Computed values

Al3AsGa3Sb5 (space group P3m1), neutral Ga on the Sb site (site 1 of 5), 36 atoms per supercell by EV93 (remark: doubtful: the moment doesn't fit the electron count, so bands are partly filled on this k-mesh) -> net spin moment of the cell 0.877 μB, largest spin moment on one atom 0.107 μB
MgO3Pt (space group R3c), Mg-site In, 1 in every 8 substituted by DFT (r2SCAN) (remark: doubtful: the moment doesn't fit the electron count, so bands are partly filled on this k-mesh) -> net spin moment of the cell 0.779 μB, largest spin moment on one atom 0.080 μB